According to HSE06, MgScReN4 (R3) has a calculated VBM–CBM gap of 3.43 eV.
At the r2SCAN level, Hf4MoGe3 (I4/mcm, No. 140) shows a shear modulus μ of 77 GPa and an elastic modulus of 199 GPa.
According to r2SCAN, RbSr3AsI4 (P2_1/m, No. 11) has a calculated Eg (direct) of 2.26 eV.
According to PBEsol, the (10-10) facet of RbLaO(CO3) (P-6m2, No. 187) has a surface energy per unit area of 0.45 J/m^2.